DD-RSH-CAM with spin-orbit coupling run on Cs2Mg2Be3F12 (space group P213) finished: theoretical lowest direct band-to-band transition energy minus band gap in DD-RSH-CAM = 0.02 eV
r2SCAN+rVV10 run on Mn2Rh2S5 (space group C2/c) finished: theoretical E_g^dir = 0.43 eV
r2SCAN run on GeBO3 (space group C2) finished: net magnetic moment μ = 0.00 μB per atom
r2SCAN run on LaPd6Si3 (space group Pnma) finished: crystal density = 8.76 g/cm³, ΔE vs. competing phases = 19 meV per atom, cohesive energy (E_coh) = 5.05 eV/atom, density of states at the Fermi level = 0.44 per eV per atom
r2SCAN run on Mn2RhGe (space group P4/mmm) finished: bulk modulus = 137 GPa
r2SCAN+rVV10 run on AuSnO(BO3) (space group Pnma) finished: theoretical E_g^dir = 1.41 eV
r2SCAN run on K4BN2Cl (space group Cmmm) finished: E_form = -0.91 eV/atom
r2SCAN+rVV10 run on Sr2PdO3(001) (space group Immm) finished: valence band maximum below the vacuum level = 3.01 eV